In3GaAlN5 (R3m) | DFT (PBEsol) | incompressibility: 153 GPa
ScPt2In (Cmcm) | DFT (PBEsol) | incompressibility: 158 GPa